[transition-state theory with Eckart tunneling on CCSD(T)//ωB97X-D3(BJ)] the gas-phase silylation TiCl4 + SiHCl3 → Ti(SiCl3)Cl3 + HCl (remark: not checked against measurements; its basis overbinds saddles with such heavy atoms, so the barrier is probably too low): log10 of the rate constant in cm³ molecule⁻¹ s⁻¹ (100 °C, high-pressure limit) = -43.2, log10 of the rate constant in cm³ molecule⁻¹ s⁻¹ (200 °C, high-pressure limit) = -37.0, log10 of the rate constant in cm³ molecule⁻¹ s⁻¹ (300 °C, high-pressure limit) = -32.9, log10 of the rate constant in cm³ molecule⁻¹ s⁻¹ (400 °C, high-pressure limit) = -30.1
[transition-state theory on r2SCAN+rVV10] bare tungsten(110), reaction MoOCl4 → MoOCl3* + Cl* at a full inhibitor layer of butanethiol (bound by BuSH → C4H9* + S* + ½ H2; 2.7 per nm²), 1.48 nm² cell, gas at 10 Pa (remark: not checked against measurements; an unconfirmed saddle; the inhibitors move aside, over an unknown barrier; with estimated vibrations): log10 of the net rate per site in s⁻¹, ignoring competing reactions (250 °C) = 4.2, log10 of the net rate per site in s⁻¹, ignoring competing reactions (400 °C) = 4.1, log10 of the net rate per site in s⁻¹, ignoring competing reactions (550 °C) = 3.7
[HSE06] HfO₂ with vanadium on 12.5% of its cation sites and charge-compensating vacancies on 3.12% of its cation sites, in the polar orthorhombic Pca2_1 phase, stress-free, one quasi-random Hf27V4O64 cell, single domain, axis 1 the long one and 3 along the polarization as counted from fluorite (remark: not checked against measurements): piezoelectric constant e33 = -2.19 C/m², piezoelectric constant e31 = -3.12 C/m², piezoelectric constant e32 = -1.97 C/m², piezoelectric constant e15 = -0.49 C/m², piezoelectric constant e24 = 0.48 C/m²
[harmonic transition-state theory on optB88-vdW//rev-vdW-DF2] reaction Ti(N(CH3)2)3(NH2)(Cp)* → Ti(N(CH3)2)3(Cp)* + NH2* on N/Ti-terminated TiN(100) (remark: the same calculation in rev-vdW-DF2 missed its lab check on barriers): log10 of the forward rate constant in s⁻¹ (200 °C) = 10.7, log10 of the forward rate constant in s⁻¹ (300 °C) = 12.0, log10 of the forward rate constant in s⁻¹ (400 °C) = 12.9, log10 of the backward rate constant in s⁻¹ (300 °C, per site at unit coverages) = 10.7